DFT results

Q: What does r²SCAN on r²SCAN+rVV10 geometries give for the reaction Si-O + HF → Si-F + H-O of one molecule with one Si-O bond in H-free a-SiO_xC_y with 9 at.% C (cell composition Si42C10O64) (minimum encountered when sampling such bonds) (remark: barely checked against measurements; the glass is a bond-switching model; probably about 0.2 eV too low, to judge by coupled cluster on molecules)?
A: The transition-state energy relative to the gas-phase molecule and pristine glass is 0.10 eV.

Task: estimate the rev-vdW-DF2//r²SCAN+rVV10 result for the reaction HfI4 → HfI3* + I* at a full inhibitor layer of ethanol (bound by EtOH → C2H5O* + ½ H2; 4.7 per nm²) on bare Cu(111) (1.48 nm² cell) (remark: not checked against measurements; from a constrained structure, not a true saddle; includes a rearrangement of the surface; the inhibitors move aside, over an unknown barrier).
Answer: energy of the transition state with respect to the separated reactants -1.26 eV and TS energy on the inhibited surface relative to that on the uninhibited surface, each at its best site 0.72 eV